Computed values

Task: estimate the r2SCAN shifted to the HSE06 gap result for RbKPbF<sub>6</sub> (P-31c, #163).
Answer: static index of refraction (electronic only) 1.42, ε<sub>∞</sub> 2.02, n(589 nm) 1.43, optical birefringence (λ → ∞) 0.017, birefringence at 589 nm 0.018 and Abbe number V<sub>d</sub> 52

Task: estimate the r2SCAN+rVV10 shifted to the HSE06 gap result for Na2TlNpCl6 (R3).
Answer: static index of refraction (electronic only) 1.71, ε<sub>∞</sub> 2.94, n(589 nm) 1.74, optical birefringence (λ → ∞) 0.002, birefringence at 589 nm 0.005 and Abbe number V<sub>d</sub> 38